Crystal  Case  Theory  Remark  Result
an extra Ti atom in amorphous Ta4N5  relaxed from the largest voids, mean over sites  r2SCAN meta-GGA  this method missed its lab check; a learned potential made the glass; some hops end in hardly any well; an estimate, as the glass settled further at some sites; single hops understate the barrier to diffusion  E_sol at the saddle point of the easiest hop, referenced to bulk Ti 0.18 eV
excess Pt atom in non-crystalline Ta2N  relaxed from the largest voids, mean over sites  RPBE on r2SCAN geometries  the same calculation in r2SCAN missed its lab check; a learned potential made the glass; other atoms move most in some hops; some hops don't start from their lowest state; an estimate, as the glass settled further at some sites; single hops understate the barrier to diffusion  E_sol at the saddle point of the easiest hop, referenced to bulk Pt 1.24 eV